Simulation summary

Formula  Space group  Method  Result
cubic ZrRh$_2$Ga  Fm$\bar{3}$m, cubic  MACE-MPA-0 (machine-learned potential)  ΔH$_f$ -0.85 eV/atom
orthorhombic KLaZr$_2$O$_6$  Amm2, orthorhombic  PBEsol  harmonic average of the effective mass of holes over crystal directions 1.386 m_0